{"compound": "amorphous HfO2 surface with an OH density of 6.7 nm⁻²", "system": "tetrakis(dimethylamido)hafnium adsorbed on a full inhibitor layer of HCOOH (bound by HCOOH + OH* → CHO2* + H2O; 6.7 per nm²), less one molecule per cell,, A = 1.19 nm² per cell", "method": "r²SCAN+rVV10", "remark": "not checked against measurements; one patch of a glass that a learned potential made", "molecular adsorption energy (negative if bound) [eV]": -1.29}